Computed values

## gaseous AlMe(NiPr2), name: (diisopropylamido)(methyl)aluminium
binary-encounter-Bethe (BEB) theory on G0W0 levels//ωB97X-D3(BJ) results
remark: this method missed its lab check
peak total electron-impact ionisation cross-section: 27.2 Å²